When AlRe2 [#139] is calculated with PBE, the atomic volume is 14.5 Å³ per atom. When monoclinic GaAlO3 [C2/m] is calculated with r2SCAN, the formation energy per atom is -2.70 eV/atom. We ran r²SCAN+rVV10 on a (010)-oriented In2Na2Rb2O3 surface [#2] and found that its semilocal ionisation potential IP = E_vac − E_V is 1.73 eV and its semi-local DFT electron affinity (EA) is 1.13 eV. We ran r²SCAN+rVV10 on RbSiN2H [Cmce] and found that its formation energy per atom is -0.84 eV/atom.